r2SCAN meta-GGA gives orthorhombic Zn2SiO5 [#44] a Pugh's ductility index (B/G) of 3.20, a P-wave velocity VP of 6.29 km s⁻¹, a transverse speed of sound of 2.95 km s⁻¹, a mean sound velocity vm of 3.32 km s⁻¹, a Debye temperature (ΘD) of 415 K and a minimal lattice thermal conductivity (k_min) of 1.2 W/m·K.
r2SCAN meta-GGA gives La2Zn3GaAl4 [P-4m2] (remark: metallic, and in good metals electrons carry most of the heat) a Pugh's ductility index (B/G) of 1.69, a P-wave velocity VP of 5.07 km s⁻¹, a transverse speed of sound of 2.92 km s⁻¹, a mean sound velocity vm of 3.24 km s⁻¹, a Debye temperature (ΘD) of 355 K and a minimal lattice thermal conductivity (k_min) of 0.82 W/m·K.